First-principles data

SrBi2O4 in C2/m / r²SCAN+rVV10 / phonon cut-off frequency ν_max: 687 1/cm / highest LO phonon frequency at Γ: 687 1/cm / phonon band centre: 264 1/cm / Debye temp. (from avg. phonon frequency): 506 K / largest phonon band gap: 23 1/cm / phonon zero-point energy E_ZP: 49.1 meV per atom
tetragonal Sr2Cu3O4Cl2 in #139 / r²SCAN (remark: may be too low, without LO-TO splitting) / phonon cut-off frequency ν_max: 620 1/cm
NASICON-type Na4Hf2Ge3O12 / r²SCAN / phonon cut-off frequency ν_max: 959 1/cm / highest LO phonon frequency at Γ: 959 1/cm / phonon band centre: 338 1/cm / Debye temp. (from avg. phonon frequency): 649 K / largest phonon band gap: 231 1/cm / phonon zero-point energy E_ZP: 62.9 meV per atom
orthorhombic Sr2BiAlSe5 in #36 / r²SCAN+rVV10 / phonon cut-off frequency ν_max: 411 1/cm / highest LO phonon frequency at Γ: 411 1/cm / phonon band centre: 137 1/cm / Debye temp. (from avg. phonon frequency): 264 K / largest phonon band gap: 87 1/cm / phonon zero-point energy E_ZP: 25.6 meV per atom
monoclinic Mn2CrO4 in #15 / r²SCAN+U / phonon cut-off frequency ν_max: 684 1/cm / highest LO phonon frequency at Γ: 684 1/cm / phonon band centre: 372 1/cm / Debye temp. (from avg. phonon frequency): 715 K / largest phonon band gap: 0 1/cm / phonon zero-point energy E_ZP: 69.3 meV per atom
rhombohedral Ba3CaIrO6 in #167 / r²SCAN (remark: may be too low, without LO-TO splitting) / phonon cut-off frequency ν_max: 584 1/cm
ferroelectric RbH2PO4 in Fdd2 / r²SCAN / phonon cut-off frequency ν_max: 2637 1/cm / highest LO phonon frequency at Γ: 2633 1/cm / phonon band centre: 721 1/cm / Debye temp. (from avg. phonon frequency): 1384 K / largest phonon band gap: 1107 1/cm / phonon zero-point energy E_ZP: 134.1 meV per atom
BiVO(PO4) in P-1 / r²SCAN+U / phonon cut-off frequency ν_max: 1111 1/cm / highest LO phonon frequency at Γ: 1110 1/cm / phonon band centre: 426 1/cm / Debye temp. (from avg. phonon frequency): 818 K / largest phonon band gap: 323 1/cm / phonon zero-point energy E_ZP: 79.3 meV per atom
rhombohedral Zr3O in #155 / r²SCAN / phonon cut-off frequency ν_max: 437 1/cm / phonon band centre: 229 1/cm / Debye temp. (from avg. phonon frequency): 439 K / largest phonon band gap: 132 1/cm / phonon zero-point energy E_ZP: 42.6 meV per atom / constant-volume specific heat (Cv, 298 K): 0.306 J/g·K
hexagonal Gd3WO6Cl3 in #176 / r²SCAN / phonon cut-off frequency ν_max: 796 1/cm / phonon band centre: 295 1/cm / Debye temp. (from avg. phonon frequency): 567 K / largest phonon band gap: 84 1/cm / phonon zero-point energy E_ZP: 54.9 meV per atom / constant-volume specific heat (Cv, 298 K): 0.309 J/g·K
blue gold (AuIn2) / r²SCAN / phonon cut-off frequency ν_max: 148 1/cm / phonon band centre: 95 1/cm / Debye temp. (from avg. phonon frequency): 182 K / largest phonon band gap: 0 1/cm / phonon zero-point energy E_ZP: 17.6 meV per atom / constant-volume specific heat (Cv, 298 K): 0.172 J/g·K [experiment: Debye temperature = 187 K (CaF2 type, calorimetric, from 1.4-4.2 K heat capacity, low-temperature calorimetry)]
monoclinic TlHPO3 in #14 / r²SCAN / phonon cut-off frequency ν_max: 2766 1/cm / phonon band centre: 592 1/cm / Debye temp. (from avg. phonon frequency): 1136 K / largest phonon band gap: 1322 1/cm / phonon zero-point energy E_ZP: 110.1 meV per atom / constant-volume specific heat (Cv, 298 K): 0.332 J/g·K